Calculated properties

CrScSr$_2$O$_6$ (C2/m, No. 12) by r2SCAN+U => mean Bader atomic volume of strontium 15.6 Å^3, mean Bader atomic volume of scandium 7.9 Å^3, mean Bader atomic volume of chromium 6.1 Å^3, mean Bader atomic volume of oxygen 12.5 Å^3
Zn3V2O8 (C2/c) by r²SCAN => second-order elastic constant C$_{44}$ 41.1 GPa, second-order elastic constant C$_{55}$ 24.5 GPa, second-order elastic constant C$_{66}$ 40.3 GPa, second-order elastic constant C$_{15}$ 3.5 GPa, second-order elastic constant C$_{25}$ 22.4 GPa, second-order elastic constant C$_{35}$ 4.8 GPa
PaICl (C2/m, No. 12) by r2SCAN+rVV10 => CBM effective mass 4.30 m_0
cuprous dichromate (C2/c, No. 15) by r2SCAN+U => formation enthalpy -1.39 eV per atom